At the ωB97M-V//r²SCAN+rVV10 level, the reaction SiH4(g) + Cl* → H* + SiH3Cl(g) (exchange with a surface group; the two bonds swap partners) at a surface Si atom on Cl-covered Si(001)-2×1 (2.36 nm² supercell) (remark: not checked against measurements) shows a pre-reaction adsorption energy, negative when bound of -0.16 eV, an energy of the separated products relative to the separated reactants of -0.02 eV and a reaction energy to the adsorbed product state, referenced to the separated reactants, before desorption of -0.09 eV.